HgCd2STe2 [I-4m2]
functional: Stillinger-Weber (force field)
shear modulus (Hill average): 21.39 GPa
Young's modulus (Hill average): 55.70 GPa
elastic constant C11: 73.73 GPa
elastic constant C12: 27.82 GPa
elastic constant C13: 36.73 GPa
elastic constant C33: 72.13 GPa

Zr2Sc [I4/mmm]
functional: MACE-MPA-0 (machine-learned potential)
shear modulus (Hill average): 29.52 GPa
Young's modulus (Hill average): 76.25 GPa
elastic constant C11: 120.9 GPa
elastic constant C12: 13.96 GPa
elastic constant C13: 49.83 GPa
elastic constant C33: 80.11 GPa

HgCd4Se2Te3 [R3m]
functional: PBEsol
shear modulus (Hill average): 14.15 GPa
Young's modulus (Hill average): 38.40 GPa
elastic constant C11: 67.94 GPa
elastic constant C12: 35.19 GPa
elastic constant C13: 30.91 GPa
elastic constant C33: 71.55 GPa

NbMnPt2 [I4/mmm]
functional: SevenNet-l3i5 (machine-learned potential)
remark: not the ground state
shear modulus (Hill average): 56.99 GPa
Young's modulus (Hill average): 155.9 GPa
elastic constant C11: 222.6 GPa
elastic constant C12: 175.0 GPa
elastic constant C13: 175.0 GPa
elastic constant C33: 298.3 GPa

CdAg2SiSe3Te [Cm]
functional: SOGGA
shear modulus (Hill average): 14.40 GPa
Young's modulus (Hill average): 39.41 GPa
Poisson's ratio (Hill average): 0.368
longitudinal speed of sound in a polycrystal: 3.456 km/s
transverse speed of sound in a polycrystal: 1.579 km/s

Fe3VSe4 [P-43m]
functional: r2SCAN
remark: doubtful
shear modulus (Hill average): 17.08 GPa
Young's modulus (Hill average): 43.73 GPa
elastic constant C11: 62.81 GPa
elastic constant C12: 18.24 GPa
elastic constant C44: 14.29 GPa
largest spin moment on one atom: 3.262 μB

CsRb3Pd2Te4 [C2]
functional: PET-OMat-S (machine-learned potential)
shear modulus (Hill average): 8.09 GPa
Young's modulus (Hill average): 21.51 GPa
highest zone-centre vibration of the computed cell: 187.7 cm⁻¹
energy of mixing from Cs2PdTe2 and Rb2PdTe2 in the Immm structure: 2.877 meV/atom
Poisson's ratio (Hill average): 0.329
longitudinal speed of sound in a polycrystal: 2.531 km/s

lutetium hafnate pyrochlore
functional: MACE-MPA-0 (machine-learned potential)
shear modulus (Hill average): 104.7 GPa
Young's modulus (Hill average): 266.0 GPa
elastic constant C11: 359.1 GPa
elastic constant C12: 110.5 GPa
elastic constant C44: 93.29 GPa
Poisson's ratio (Hill average): 0.271

Hf3ON [R3m]
functional: MACE-MPA-0 (machine-learned potential)
shear modulus (Hill average): 86.65 GPa
Young's modulus (Hill average): 221.7 GPa
elastic constant C11: 304.7 GPa
elastic constant C12: 125.8 GPa
elastic constant C13: 101.4 GPa
elastic constant C33: 250.0 GPa

Au2AsPS8 [C2]
functional: PBEsol
shear modulus (Hill average): 11.76 GPa
Young's modulus (Hill average): 29.50 GPa
Poisson's ratio (Hill average): 0.255
longitudinal speed of sound in a polycrystal: 2.796 km/s
transverse speed of sound in a polycrystal: 1.604 km/s

InNbO4 [P2/c]
functional: r2SCAN
shear modulus (Hill average): 68.47 GPa
Young's modulus (Hill average): 182.5 GPa
Poisson's ratio (Hill average): 0.333
longitudinal speed of sound in a polycrystal: 6.641 km/s
transverse speed of sound in a polycrystal: 3.323 km/s

Pb6S5Se [C2/m]
functional: PBEsol
shear modulus (Hill average): 32.28 GPa
Young's modulus (Hill average): 81.85 GPa
Poisson's ratio (Hill average): 0.268
longitudinal speed of sound in a polycrystal: 3.603 km/s
transverse speed of sound in a polycrystal: 2.029 km/s